Q: What does r2SCAN give for NbV3Mn6 (space group P4/mmm, #123)?
A: The volume per atom is 14 Å3/atom.